DFT results

formula, symmetry, case, functional, remark, result
wurtzite aluminum nitride, P6_3mc, "Si dopant on an Al site neighboring a native N interstitial, charge +1, Cs symmetry, local vibrational mode: the highest of 2, mainly a stretch of N-N", r²SCAN, -, change in harmonic vibrational frequency on ¹⁵N labelling of the ¹⁴N atom of the defect -27.1 cm^-1; ²⁸Si→³⁰Si isotope shift of the harmonic frequency for the defect's Si atom -1.0 cm^-1; ¹⁴N → ¹⁵N isotope shift of the harmonic frequency for an N atom 1.36 Å from the defect N atom -16.2 cm^-1
hexagonal lanthanum oxide, P-3m1, "N dopant on an O site neighboring a missing La atom, charge +4, at a 4-fold site of O, C1 symmetry, local vibrational mode: the 4th highest of 6", r²SCAN, "its lab check passed, but had no case like this", change in harmonic vibrational frequency on ¹⁵N labelling of the ¹⁴N atom of the defect -20.7 cm^-1
4H-silicon carbide, -, "S dopant on a C site neighboring a Si-on-C antisite, 4H polytype, charge 0, C1 symmetry, local vibrational mode: the highest of 3, in a phonon gap", r²SCAN, "its lab check passed, but had no case like this", ²⁸Si→³⁰Si isotope shift of the harmonic frequency for the defect's Si atom -11.1 cm^-1
CuAu-I ordered InGaAs2, P-4m2, "Si on Ga's site next to a vacancy of In, In and Ga in alternate (001) planes (the real alloy is mostly random), charge 0, C1 symmetry, local vibrational mode: the highest of 3", r²SCAN, a nearby empty level may soften the modes too much, ²⁸Si→³⁰Si isotope shift of the harmonic frequency for the defect's Si atom -9.9 cm^-1
zinc-blende GaAs, F-43m, "As on Ga's site next to B on Ga's site, charge 0, Cs symmetry, local vibrational mode: the 3rd highest of 3", r²SCAN, -, ¹¹B→¹⁰B isotope shift of the harmonic frequency for the defect's B atom 21.7 cm^-1
ferroelectric orthorhombic hafnium oxide, -, "Si dopant on a Hf site, charge -1, C1 symmetry, local vibrational mode: the only one, mainly a stretch of O-Si", r²SCAN, "its lab check passed, but had no case like this; may lie within the host's longitudinal optical band", ²⁸Si→³⁰Si isotope shift of the harmonic frequency for the defect's Si atom -5.1 cm^-1; harmonic isotopic shift on replacing ¹⁶O with ¹⁸O at a site 1.68 Å from the defect's Si -27.0 cm^-1
hexagonal gallium nitride, -, "Li dopant on a Ga site neighboring a Sn dopant on a Ga site, charge -1, Cs symmetry, local vibrational mode: the 6th highest of 9, mainly a stretch of N-Li, in a phonon gap", r²SCAN, "its lab check passed, but had no case like this", isotope shift Δω of the harmonic mode frequency for the ⁶Li defect relative to the ⁷Li defect 2.4 cm^-1; Δω_harm (¹⁴N → ¹⁵N at an N site 2.03 Å from the defect Li) -8.1 cm^-1
zinc-blende gallium phosphide, F-43m, "O dopant on a P site neighboring a H interstitial defect, charge +2, Cs symmetry, local vibrational mode: the highest of 4, mainly a stretch of O-H", r²SCAN, -, change in harmonic wavenumber upon deuteration at the defect's H site -974.2 cm^-1; ratio of harmonic wavenumbers before and after replacing the H atom in the defect with deuterium 1.374; harmonic ¹⁶O → ¹⁸O isotope shift for the defect O atom -11.7 cm^-1
zinc-blende indium phosphide, F-43m, "O dopant on a P site, charge +1, Td symmetry, local vibrational mode: the only one, 3-fold degenerate, in a phonon gap", r²SCAN, "its lab check passed, but had no case like this", harmonic ¹⁶O → ¹⁸O isotope shift for the defect O atom -10.7 cm^-1
beta-gallium oxide, C2/m, "C dopant on an O site neighboring a Si dopant on a Ga site, charge 0, at a 3-fold site of O and a 4-fold site of Ga, C1 symmetry, local vibrational mode: the 4th highest of 4", r²SCAN, "its lab check passed, but had no case like this; may lie within the host's longitudinal optical band", ²⁸Si→³⁰Si isotope shift of the harmonic frequency for the defect's Si atom -6.6 cm^-1; Δω_harm (¹²C→¹³C at defect C) -0.6 cm^-1
diamond-cubic germanium, -, "substitutional P dopant neighboring an O interstitial defect, at the measured lattice, charge +1, Cs symmetry, local vibrational mode: the highest of 4, shared by the defect's O and P", r²SCAN, -, harmonic ¹⁶O → ¹⁸O isotope shift for the defect O atom -42.7 cm^-1